Simulation summary

SrPtGa2Si in Imm2 / r²SCAN / number of 5d electrons per platinum atom in filled states 9.1 / DOS-weighted average of E − EF over occupied Pt 5d states -3.51 eV / number of 4s electrons per gallium atom in filled states 1.1 / DOS-weighted average of E − EF over occupied Ga 4s states -7.00 eV / number of 4p electrons per gallium atom in filled states 2.4 / DOS-weighted average of E − EF over occupied Ga 4p states -3.57 eV
GaSeCl in Pmn2_1 / r2SCAN+rVV10 / number of 4s electrons per gallium atom in filled states 1.0 / mean energy of the filled gallium 4s states measured from the valence band edge -6.68 eV / number of 4p electrons per gallium atom in filled states 1.7 / number of 4p electrons per selenium atom in filled states 4.3 / mean energy of the filled selenium 4p states measured from the valence band edge -2.00 eV / number of 3p electrons per chlorine atom in filled states 5.4
ScTe3 in Cmcm / r2SCAN+rVV10 / number of 3d electrons per scandium atom in filled states 1.8 / DOS-weighted average of E − EF over occupied Sc 3d states -2.07 eV / number of 5s electrons per tellurium atom in filled states 1.9 / DOS-weighted average of E − EF over occupied Te 5s states -11.33 eV / number of 5p electrons per tellurium atom in filled states 4.3 / DOS-weighted average of E − EF over occupied Te 5p states -3.02 eV
BaPtIn2 in Cmcm / r²SCAN / number of 5p electrons per indium atom in filled states 2.3 / DOS-weighted average of E − EF over occupied In 5p states -2.76 eV
La3AgIn3Ge2 in P-62m / r²SCAN / number of 5s electrons per indium atom in filled states 1.2 / DOS-weighted average of E − EF over occupied In 5s states -5.61 eV / number of 5p electrons per indium atom in filled states 2.0 / DOS-weighted average of E − EF over occupied In 5p states -2.76 eV / number of 4s electrons per germanium atom in filled states 1.4 / DOS-weighted average of E − EF over occupied Ge 4s states -8.38 eV
La3Pd4Ga4 in Immm / r²SCAN / number of 4s electrons per gallium atom in filled states 1.2 / DOS-weighted average of E − EF over occupied Ga 4s states -6.48 eV / number of 4p electrons per gallium atom in filled states 2.1 / DOS-weighted average of E − EF over occupied Ga 4p states -2.27 eV
Y10Sn3Sb3 in P-62m / r²SCAN / number of 5s electrons per antimony atom in filled states 1.5 / DOS-weighted average of E − EF over occupied Sb 5s states -10.04 eV / number of 5p electrons per antimony atom in filled states 3.7 / DOS-weighted average of E − EF over occupied Sb 5p states -3.26 eV
Sr3CaAu4 in Im-3m / r²SCAN / number of 5d electrons per gold atom in filled states 9.9 / DOS-weighted average of E − EF over occupied Au 5d states -4.65 eV
CsRbPb2Sb2 in P3m1 / r2SCAN+rVV10 / number of 5p electrons per cesium atom in filled states 5.9 / mean energy of the filled cesium 5p states measured from the valence band edge -9.87 eV / number of 4p electrons per rubidium atom in filled states 6.0 / mean energy of the filled rubidium 4p states measured from the valence band edge -12.30 eV / number of 6s electrons per lead atom in filled states 1.8 / mean energy of the filled lead 6s states measured from the valence band edge -8.35 eV
Ca6Sb2AsP in P21/c / r2SCAN+rVV10 / number of 4p electrons per arsenic atom in filled states 5.0 / mean energy of the filled arsenic 4p states measured from the valence band edge -1.27 eV / number of 3p electrons per phosphorus atom in filled states 5.0 / mean energy of the filled phosphorus 3p states measured from the valence band edge -1.42 eV
AgRhO3 in Pmma / r²SCAN / number of 4d electrons per silver atom in filled states 9.5 / DOS-weighted average of E − EF over occupied Ag 4d states -3.18 eV / number of 4d electrons per rhodium atom in filled states 6.9 / DOS-weighted average of E − EF over occupied Rh 4d states -3.31 eV / number of 2p electrons per oxygen atom in filled states 4.8 / DOS-weighted average of E − EF over occupied O 2p states -3.97 eV
BaNp2F11 in Ima2 / r2SCAN+U / number of 5p electrons per barium atom in filled states 5.9 / mean energy of the filled barium 5p states measured from the valence band edge -10.60 eV / number of 6d electrons per neptunium atom in filled states 1.2 / mean energy of the filled neptunium 6d states measured from the valence band edge -4.92 eV / number of 5f electrons per neptunium atom in filled states 3.5 / mean energy of the filled neptunium 5f states measured from the valence band edge -2.00 eV
Pd3Ga in I4/mcm / r²SCAN / number of 4d electrons per palladium atom in filled states 9.3 / DOS-weighted average of E − EF over occupied Pd 4d states -2.70 eV / number of 4s electrons per gallium atom in filled states 1.2 / DOS-weighted average of E − EF over occupied Ga 4s states -6.81 eV / number of 4p electrons per gallium atom in filled states 2.0 / DOS-weighted average of E − EF over occupied Ga 4p states -3.82 eV
Sr2Mn2O5 in Ima2 / r2SCAN+U / number of 3d electrons per manganese atom in filled states 5.0 / mean energy of the filled manganese 3d states measured from the valence band edge -3.72 eV / number of 2p electrons per oxygen atom in filled states 5.2 / mean energy of the filled oxygen 2p states measured from the valence band edge -2.95 eV
CaPd9In2 in P4/mmm / r²SCAN / number of 4d electrons per palladium atom in filled states 9.4 / DOS-weighted average of E − EF over occupied Pd 4d states -2.38 eV / number of 5s electrons per indium atom in filled states 1.1 / DOS-weighted average of E − EF over occupied In 5s states -5.86 eV / number of 5p electrons per indium atom in filled states 1.9 / DOS-weighted average of E − EF over occupied In 5p states -3.65 eV
Pd2CuIn in Pmmn / r²SCAN / number of 4d electrons per palladium atom in filled states 9.4 / DOS-weighted average of E − EF over occupied Pd 4d states -3.14 eV / number of 3d electrons per copper atom in filled states 9.8 / DOS-weighted average of E − EF over occupied Cu 3d states -2.48 eV / number of 5s electrons per indium atom in filled states 1.2 / DOS-weighted average of E − EF over occupied In 5s states -6.45 eV
Mg3NiRh2Zn3 in P-62m / r²SCAN / number of 3d electrons per nickel atom in filled states 9.1 / DOS-weighted average of E − EF over occupied Ni 3d states -1.69 eV / number of 4d electrons per rhodium atom in filled states 8.9 / DOS-weighted average of E − EF over occupied Rh 4d states -2.06 eV / number of 3d electrons per zinc atom in filled states 10 / DOS-weighted average of E − EF over occupied Zn 3d states -7.33 eV
Remeika phase Sm3Ir4Sn13 / r²SCAN / number of 5p electrons per tin atom in filled states 2.6 / DOS-weighted average of E − EF over occupied Sn 5p states -3.45 eV
Mn2CoPd in P4/mmm / r²SCAN / number of 3d electrons per manganese atom in filled states 5.6 / DOS-weighted average of E − EF over occupied Mn 3d states -2.20 eV / number of 3d electrons per cobalt atom in filled states 7.9 / DOS-weighted average of E − EF over occupied Co 3d states -1.58 eV / number of 4d electrons per palladium atom in filled states 9.4 / DOS-weighted average of E − EF over occupied Pd 4d states -3.29 eV
C4H12N10O8 in P-1 / r2SCAN+rVV10 / number of 2p electrons per carbon atom in filled states 2.1 / mean energy of the filled carbon 2p states measured from the valence band edge -6.11 eV / number of 1s electrons per hydrogen atom in filled states 0.4 / mean energy of the filled hydrogen 1s states measured from the valence band edge -7.57 eV / number of 2p electrons per oxygen atom in filled states 4.6 / mean energy of the filled oxygen 2p states measured from the valence band edge -3.93 eV
Sc4O4Se3 in Amm2 / r²SCAN / number of 3d electrons per scandium atom in filled states 1.3 / mean energy of the filled scandium 3d states measured from the valence band edge -4.70 eV / number of 2p electrons per oxygen atom in filled states 4.9 / mean energy of the filled oxygen 2p states measured from the valence band edge -4.94 eV / number of 4p electrons per selenium atom in filled states 4.5 / mean energy of the filled selenium 4p states measured from the valence band edge -3.32 eV
Ca2Pt3CuAs4 in P-4m2 / r²SCAN / number of 5d electrons per platinum atom in filled states 9.0 / DOS-weighted average of E − EF over occupied Pt 5d states -3.86 eV / number of 3d electrons per copper atom in filled states 9.8 / DOS-weighted average of E − EF over occupied Cu 3d states -2.97 eV / number of 4s electrons per arsenic atom in filled states 1.7 / DOS-weighted average of E − EF over occupied As 4s states -11.57 eV
C16H19BrO3 in P-1 / r2SCAN+rVV10 / number of 4p electrons per bromine atom in filled states 5.0 / mean energy of the filled bromine 4p states measured from the valence band edge -2.14 eV
TiPdGe in P-62m / r²SCAN / number of 3d electrons per titanium atom in filled states 2.8 / DOS-weighted average of E − EF over occupied Ti 3d states -1.78 eV / number of 4d electrons per palladium atom in filled states 9.2 / DOS-weighted average of E − EF over occupied Pd 4d states -3.86 eV / number of 4s electrons per germanium atom in filled states 1.4 / DOS-weighted average of E − EF over occupied Ge 4s states -9.44 eV